{"compound": "CoF2", "space_group": "P42/mnm", "system": "+1.6% biaxial strain in the (001) plane, other dimensions held", "method": "DFT (LDA)", "lowest optical phonon frequency at Γ (imaginary shown as negative) [cm-1]": 65.69}
{"compound": "RuCo3", "space_group": "Pm-3m, no. 221", "method": "DFT-PBE", "lowest optical phonon frequency at Γ (imaginary shown as negative) [cm-1]": 174.8}
{"compound": "VC", "space_group": "P-6m2, no. 187", "method": "PET-OMat-S (machine-learned potential)", "lowest optical phonon frequency at Γ (imaginary shown as negative) [cm-1]": 508.7}
{"compound": "Ge3SiO8", "space_group": "P2/m, no. 10", "method": "DFT-PBEsol", "lowest optical phonon frequency at Γ (imaginary shown as negative) [cm-1]": 164.6, "mean electronic dielectric constant ε_∞": 4.125, "n_∞ (orientational average)": 2.031}
{"compound": "wurtzite AlN", "method": "PET-MAD-S 1.6+D3(BJ) (machine-learned potential)", "lowest optical phonon frequency at Γ (imaginary shown as negative) [cm-1]": 248.9}
{"compound": "InGa2N3", "space_group": "I-4m2, no. 119", "method": "r²SCAN+D3(BJ)", "lowest optical phonon frequency at Γ (imaginary shown as negative) [cm-1]": 124.6}
{"compound": "α-CuAlCl4", "system": "+1.5% shear, axes [001] and [110]", "method": "DFT-PBEsol", "lowest optical phonon frequency at Γ (imaginary shown as negative) [cm-1]": 52.89, "mean electronic dielectric constant ε_∞": 3.171, "n_∞ (orientational average)": 1.781}
{"compound": "WC-type TaC", "space_group": "P-6m2", "method": "DFT-PBEsol", "lowest optical phonon frequency at Γ (imaginary shown as negative) [cm-1]": 503.1}
{"compound": "BiGaO3", "space_group": "R-3c, no. 167", "method": "SevenNet-l3i5 (machine-learned potential)", "lowest optical phonon frequency at Γ (imaginary shown as negative) [cm-1]": -134.2}
{"compound": "InGa3N4", "space_group": "P-4m2, no. 115", "method": "DFT-PBEsol", "lowest optical phonon frequency at Γ (imaginary shown as negative) [cm-1]": 106.3}
{"compound": "HfV3Si4", "space_group": "Pmm2, no. 25", "method": "PET-OMAD-S (machine-learned potential)", "lowest optical phonon frequency at Γ (imaginary shown as negative) [cm-1]": 98.19}
{"compound": "V4Co7Ge6", "space_group": "Im-3m, no. 229", "method": "DFT (LDA)", "lowest optical phonon frequency at Γ (imaginary shown as negative) [cm-1]": 20.19}
{"compound": "MgGeN2", "space_group": "R-3m, no. 166", "system": "-0.8% [0001] uniaxial strain", "method": "DFT-PBE", "lowest optical phonon frequency at Γ (imaginary shown as negative) [cm-1]": 206.7, "mean electronic dielectric constant ε_∞": 6.351, "n_∞ (orientational average)": 2.520, "birefringence Δn (n_e − n_o)": -0.230}
{"compound": "FeCo5Pt6", "space_group": "Cmmm, no. 65", "method": "MACE-MPA-0 (machine-learned potential)", "lowest optical phonon frequency at Γ (imaginary shown as negative) [cm-1]": 10.10}
{"compound": "B2 PtAl", "space_group": "Pm-3m, no. 221", "system": "+1.5% equibiaxial strain in (001), other strain components zero", "method": "PET-OMAD-S (machine-learned potential)", "lowest optical phonon frequency at Γ (imaginary shown as negative) [cm-1]": 204.0}
{"compound": "Ga2AlAs3", "space_group": "P3m1, no. 156", "method": "PET-OMAD-S+D3(BJ) (machine-learned potential)", "lowest optical phonon frequency at Γ (imaginary shown as negative) [cm-1]": 50.45}